DFT results

Compound; Symmetry; Case; Theory; Remark; Result
rhombohedral In5NAs3Sb; R3m, No. 160; P = 1 GPa; BEEF-vdW; -; D(E) averaged from about 0.2 eV below to about 0.2 eV above E_F 0.103 states/eV per atom
L10 VPt; -; +2% biaxial (001) strain at constant perpendicular cell length; WC; -; "D(E) averaged from about 0.2 eV below to about 0.2 eV above E_F 0.813 states/eV per atom; average electron speed at the Fermi level 3.952 10⁵ m/s; elastic strain energy 21.00 meV per atom; direction-averaged in-plane stress σ_ip (positive for tension) 11.08 GPa"
orthorhombic ZrInSn; Cmcm, No. 63; -; mBEEF; doubtful: it includes the strain energy of another functional's geometry; ΔE_f -0.46 eV per atom
cubic TiMo2Pt; F-43m, No. 216; -; DFT-PBEsol; without LO-TO splitting; ω_max(Γ) 227 cm⁻¹
tetragonal KAlSiO4; I-4, No. 82; (110) in-plane biaxial strain of +3.6%; r²SCAN+D4; -; calculated VBM–CBM gap 5.08 eV
rhombohedral NbMo2C2; R-3m, No. 166; -; PET-OMAD-S (machine-learned potential); -; minimum optical phonon frequency ω_min at the Γ point (imaginary modes negative) 85.37 cm⁻¹
KGaGeS4; I-4; -; r²SCAN+D3(BJ); -; calculated lowest direct bandgap 3.376 eV
tetragonal AgInCl4; I-4, No. 82; lattice parameters set to NaInCl4 values; hybrid DFT (HSE06); doubtful: it relaxed to a cell whose proportions differ from the given one's by over 8%; minimum optical phonon frequency ω_min at the Γ point (imaginary modes negative) 25.70 cm⁻¹
orthorhombic Mg3ZnCd; Imm2, No. 44; P = 0.5 GPa; hybrid DFT (HSE06); -; average volume per atom 21.1 A^3/atom
Sr2AgAuAsPO8; Amm2; -; DFT-PBEsol; -; "reciprocal of the direction-averaged inverse hole effective mass 1.678 mₑ; Voigt–Reuss–Hill shear modulus 26.99 GPa; VRH Young's modulus 73.89 GPa; highest zone-center phonon frequency of the computed cell 968.8 cm⁻¹; enthalpy of mixing ΔH_mix from the Amm2 end members Sr2Ag2AsPO8 and Sr2Au2AsPO8 5.44 meV per atom; ν (Hill average) 0.369"
tetragonal Mg3ZnSe4; I-42m, No. 121; -; DFT (r2SCAN); -; average volume per atom 25.4 A^3/atom
tetragonal Mg3Y2La; P4/mmm, No. 123; -; MACE-MPA-0 (machine-learned potential); without LO-TO splitting; ω_max(Γ) 206 cm⁻¹